At the HSE06 on r2SCAN geometries level, an O atom (bonded to 2 In and 1 Ga; 2.81 Å from the defect) at interstitial H (charge +1; as a hydroxyl; nearest metals Ga at 2.4 Å, In at 2.7 Å, In at 2.8 Å, Ga at 2.9 Å and Zn at 3.0 Å) in In-Ga-Zn oxide (amorphous, 2:1:1 metal atomic ratio) (remark: such values missed their lab check; a learned potential made the glass) shows a ¹⁷O quadrupole coupling constant (C_Q) of 5.29 MHz.
At the DFT (r2SCAN) level, an O atom (bonded to 1 In, 1 Ga and 1 Zn; 3.98 Å from the defect) at interstitial H (charge -1; as H on metal; nearest metals Zn at 1.7 Å, Zn at 1.7 Å, Ga at 2.2 Å, In at 2.8 Å and In at 3.0 Å) in InGaZnO4 (amorphous) (remark: such values missed their lab check; a learned potential made the glass; usually not the lowest form at this charge) shows a ¹⁷O quadrupole coupling constant (C_Q) of 4.74 MHz and a quadrupole asymmetry parameter η of 0.46.
According to HSE06 on r2SCAN geometries, an O atom (bonded to 1 In and 2 Ga at 1.83 to 2.27 Å) in a-InGaO (In:Ga = 3:1) (defect-free, quenched sample 3) (remark: such values missed their lab check; a learned potential made the glass) has a ¹⁷O quadrupole coupling constant (C_Q) of 4.11 MHz.
According to r2SCAN with semicore states, an O atom (bonded to 2 In and 1 Ga at 1.85 to 2.07 Å) in In-Ga-Zn oxide (amorphous, 3:1:2 metal atomic ratio) (defect-free, quenched sample 1) (remark: such values missed their lab check; a learned potential made the glass) has a ¹⁷O quadrupole coupling constant (C_Q) of 3.10 MHz.